Computed values

Q: What does HSE06 give for interstitial O in Ba4AgAuO6 (Cmcm) (remark: further charges may be stable)?
A: The ε(0/-) − Ev is 1.46 eV, the Ec − ε(0/-) is 1.60 eV, the ε(-/2-) − Ev is 2.26 eV and the Ec − ε(-/2-) is 0.80 eV.